rhombohedral germanium monotelluride; HSE06 hybrid DFT; calculated bandgap energy: 0.8 eV [experiment: optical gap = 0.8 eV (crystalline, approximate absorption edge, probably Burstein-shifted above the true gap)]
NaAlMo2O8 in P-3m1; r2SCAN meta-GGA; calculated bandgap energy: 4.3 eV [experiment: NaAlMo2O8 (monoclinic, C2/c): optical gap = 4.5 eV (ceramic, diffuse reflectance)]
Na2AuBi in Cmcm, orthorhombic; HSE06 hybrid DFT; calculated bandgap energy: 0.7 eV
CsTlI2 in P4/mmm, tetragonal; HSE06 hybrid DFT; calculated bandgap energy: 3.4 eV
RbBaNiH6 in F-43m; r2SCAN meta-GGA; calculated bandgap energy: 0.0 eV
Cs2LiInBi2 in Ibam, orthorhombic; HSE06 hybrid DFT; calculated bandgap energy: 0.8 eV
Bi2Ni9S8 in P4/mmm, tetragonal; r2SCAN+rVV10; calculated bandgap energy: 0.0 eV
Sr2PdTiO6 in R-3; HSE06 hybrid DFT; calculated bandgap energy: 3.5 eV
LaCdAsI2 in R3m, rhombohedral; G0W0 with spin-orbit coupling; calculated bandgap energy: 1.8 eV
SrGaH5 in P4/nmm, tetragonal; HSE06 hybrid DFT; calculated bandgap energy: 1.8 eV
TlGeBrCl2 in Cm, monoclinic; HSE06 hybrid DFT; calculated bandgap energy: 1.6 eV
LiAlPo2 in P-4m2; HSE06 hybrid DFT; calculated bandgap energy: 1.3 eV
KY(CO3)F2 in R3m, rhombohedral, start: r²SCAN; GW (G0W0@r2SCAN); calculated bandgap energy: 9.3 eV
Hg2SnS4 in I-4, tetragonal; GW (G0W0@r2SCAN); calculated bandgap energy: 1.8 eV
RbPN2 in I-42d, tetragonal; HSE06 hybrid DFT; calculated bandgap energy: 4.6 eV
Hf5Ni5Al3Sb2 in C2; r2SCAN meta-GGA; calculated bandgap energy: 0.0 eV
ReIrAs4 in P21212; HSE06 hybrid DFT; calculated bandgap energy: 0.0 eV
K2NaBN2 in C2/m, monoclinic; HSE06 hybrid DFT; calculated bandgap energy: 2.8 eV
thallium borohydride in Cmcm, orthorhombic; HSE06 hybrid DFT; calculated bandgap energy: 4.2 eV
KTlCl4 in I41/a, tetragonal; HSE06 hybrid DFT; calculated bandgap energy: 3.6 eV
Na4BaAs2 in R-3m; DD-RSH-CAM with spin-orbit coupling; calculated bandgap energy: 1.4 eV
yttrium monoaluminate in R-3c, rhombohedral; HSE06 hybrid DFT; calculated bandgap energy: 6.8 eV
K2MgCl4 in I4/mmm; DD-r2SCANH; calculated bandgap energy: 8.5 eV
NaMgSb in P4/nmm, tetragonal; HSE06 hybrid DFT; calculated bandgap energy: 1.6 eV